Computed values

compound & symmetry & theory & remark & net magnetization [μB per atom] \\
\hline
Cu6 O16 Tc5 & C2 & r2SCAN+U+rVV10 & the magnetic order is undecided & 0.0 \\
Cu1 F6 Ga1 & Fm3̄m & DFT-r2SCAN & - & 0.0 \\
B1 Ni1 O4 Y1 & Pnma & r2SCAN+U & - & 0.0 \\
Ge1 Sn2 Sr5 & I4/mmm & DFT-r2SCAN & the magnetic order is undecided & 0.0 \\
Cu1 O5 Y3 & P31m & DFT-r2SCAN & - & 0.0 \\
MnFeHfN3 & Imm2 & DFT-r2SCAN & the magnetic order is undecided & 1.2 \\
Mn4 N3 & P4/mmm & DFT-r2SCAN & - & 0.0 \\
Mn4 Nb1 W1 & F4̄3m & DFT-r2SCAN & - & 0.0 \\
ordered Zr₀.₅Ti₀.₅O₂ & Cmmm & DFT-r2SCAN & - & 0.0 \\
Ga3 Ir4 Mn1 & R3̄m & DFT-r2SCAN & the magnetic order is undecided & 0.0 \\
Br4 Cd1 Na2 Zn1 & I4̄2m & DFT-r2SCAN & - & 0.0 \\
Co1 Ir1 Ti4 & Pmn2₁ & DFT-r2SCAN & - & 0.0 \\
Ca1 In2 & P6₃/mmc & revTPSS & - & 0.0 \\
Ge1 Rb2 S3 & C2/m & r2SCAN+rVV10 & - & 0.0 \\
CaLa3Mg5 & P-3m1 & DFT-r2SCAN & - & 0.0 \\
Ge2 H4 Mg3 O9 & P31m & HSE06+D3 & - & 0.0 \\